DFT results

| Formula | Symmetry | Case | observed | Method | Result |
|---|---|---|---|---|---|
| MoInO3 | P-1 | - | - | DFT-r2SCAN | density 7.07 g/cm^3; formation energy with respect to competing phases 144 meV atom⁻¹; cohesive energy 5.05 eV atom⁻¹ |
| Ni2InAlO5 | P-1 | - | - | r2SCAN+U | density 5.89 g/cm^3; formation energy with respect to competing phases 44 meV atom⁻¹ |
| Nb7C2 | C2/m | - | - | DFT-r2SCAN | density 8.01 g/cm^3; formation energy with respect to competing phases 68 meV atom⁻¹; cohesive energy 7.02 eV atom⁻¹; total density of states (TDOS) at E_F 0.61 per eV per atom |
| Mo6NiTe6 | C2/m | - | - | r2SCAN+rVV10 | density 7.32 g/cm^3; formation energy with respect to competing phases 31 meV atom⁻¹; total density of states (TDOS) at E_F 0.24 per eV per atom |
| Y2Ge3N4 | Imm2 | - | - | DFT-r2SCAN | density 5.77 g/cm^3; cohesive energy 4.93 eV atom⁻¹; total density of states (TDOS) at E_F 0.235 per eV per atom |
| MgFeAs | P4/nmm | - | - | DFT-r2SCAN | density 5.30 g/cm^3; formation energy with respect to competing phases 54 meV atom⁻¹; cohesive energy 3.50 eV atom⁻¹; total density of states (TDOS) at E_F 0.03 per eV per atom |
| Al5MnNb2 | P4/nmm | without spin polarization | - | DFT-r2SCAN | density 5.06 g/cm^3; cohesive energy 4.50 eV atom⁻¹; total density of states (TDOS) at E_F 0.664 per eV per atom |
| Ti3Y2B2 | Pmmn | - | - | DFT-r2SCAN | density 4.73 g/cm^3; formation energy with respect to competing phases 98 meV atom⁻¹; cohesive energy 5.37 eV atom⁻¹; total density of states (TDOS) at E_F 0.85 per eV per atom |
| Ga4O3 | P2_1/c | - | - | r2SCAN+rVV10 | density 5.14 g/cm^3; formation energy with respect to competing phases 27 meV atom⁻¹; cohesive energy 4.47 eV atom⁻¹; total density of states (TDOS) at E_F 0.03 per eV per atom |
| FeZrO4 | I41/a | - | - | r2SCAN+U | density 5.43 g/cm^3; formation energy with respect to competing phases 162 meV atom⁻¹ |
| Y2Cr3S12 | P-1 | - | - | DFT-r2SCAN | density 3.39 g/cm^3; formation energy with respect to competing phases 139 meV atom⁻¹; cohesive energy 4.22 eV atom⁻¹ |
| ThFeCH | Pmmm | - | - | DFT-r2SCAN | density 9.46 g/cm^3; formation energy with respect to competing phases 114 meV atom⁻¹; cohesive energy 5.43 eV atom⁻¹; total density of states (TDOS) at E_F 0.28 per eV per atom |
| BiSbF | P2_1/c | - | - | r2SCAN+rVV10 | density 7.83 g/cm^3; formation energy with respect to competing phases 45 meV atom⁻¹; cohesive energy 3.23 eV atom⁻¹; total density of states (TDOS) at E_F 0.07 per eV per atom |
| MoNiO3 | P2_1/m | - | - | r2SCAN+U | density 6.26 g/cm^3; formation energy with respect to competing phases 45 meV atom⁻¹; total density of states (TDOS) at E_F 0.07 per eV per atom |
| Pt3RhO5 | P2/m | - | - | DFT-r2SCAN | density 11.89 g/cm^3; formation energy with respect to competing phases 78 meV atom⁻¹; cohesive energy 4.65 eV atom⁻¹; total density of states (TDOS) at E_F 0.34 per eV per atom |
| CrSi | I4_1md | - | CrSi (B20, P213): density 5.38 g/cm³ | DFT-r2SCAN | density 5.22 g/cm^3; cohesive energy 4.01 eV atom⁻¹; total density of states (TDOS) at E_F 0.105 per eV per atom |